Calculated properties

tetragonal TaMnNi$_2$ (space group P4/mmm, No. 123) by MS1 → D(E) averaged from about 0.2 eV below to about 0.2 eV above E$_F$ 0.337 states/eV per atom, mean Fermi speed 3.883 10⁵ m/s, spin polarization near E$_F$ -69.56 %, largest atomic spin magnetic moment 2.092 Bohr magnetons
rhombohedral AgNCO (space group R3m, No. 160) by HSE06 hybrid DFT → V/N 16.1 Å^3/atom
monoclinic B$_4$N$_2$PSb (space group Cm, No. 8) by rev-vdW-DF2 → formation energy -0.05 eV atom⁻¹
AlInN2 (space group P3m1) by DFT (PBEsol) → harmonic mean of the directional hole effective masses 0.401 m0, Voigt–Reuss–Hill shear modulus 76.00 GPa, Hill-averaged Young's modulus 197.2 GPa, C$_{11}$ 263.8 GPa, C$_{12}$ 109.5 GPa
Ti4Rh4AsP3 (space group P-43m) by revTPSS → median optical transition energy 3.387 eV
tetragonal AgCu$_3$Sn$_3$ (space group I4mm, No. 107) by HSE06 hybrid DFT → formation energy 0.10 eV atom⁻¹
hexagonal ZrNbMo$_2$S$_8$ (space group P$\bar{6}$m2, No. 187) by HSE06+D3(BJ) → D(E) averaged from about 0.4 eV below to about 0.4 eV above E$_F$ 0.220 states/eV per atom
cubic PtPdSi$_2$ (space group Fm$\bar{3}$m, No. 225) by AM05 → D(E) averaged from about 0.2 eV below to about 0.2 eV above E$_F$ 0.307 states/eV per atom, mean Fermi speed 9.365 10⁵ m/s